{"compound": "Na2SrPbCl6", "space_group": "R3", "method": "HSE", "calculated minimum direct band gap [eV]": 5.30, "calculated band-gap energy (incl. SOC) [eV]": 4.64, "calculated minimum direct band gap with spin-orbit coupling [eV]": 4.64}